Within r2SCAN meta-GGA, the neutral Zr self-interstitial in Ba2ZrTiO6 (space group P4mm, No. 99) (30 atoms per supercell, pure elements as reference) is found to have a defect formation enthalpy ΔH_f of 6.4 eV.
CaZn2Sn2 (space group Fmmm, No. 69) was studied in MACE-MPA-0 (machine-learned potential), where its V/N equals 24 Å3/atom.